Simulation summary

Task: estimate the r2SCAN+SOC result for the (010) surface of CaPtAl in Pbcm (11.3 Å film) (remark: doubtful).
Answer: density of states within about 0.2 eV of the Fermi level 0.444 states/eV per atom